{"formula": "ilmenite-type sodium manganese trichloride", "xc": "r²SCAN+U", "Neel temperature [K]": 9.2, "mean field temperature [K]": 16, "Curie Weiss temperature [K]": 14, "magnon bandwidth [meV]": 3.3, "fastest magnon speed [km/s]": 0.19, "slowest magnon speed [km/s]": 0.14, "experiment": "Néel temperature 6.5 K (single crystal), Curie-Weiss temperature 0 K (ilmenite type, single crystal, Curie-Weiss fit above 60 K, magnetic susceptibility)"}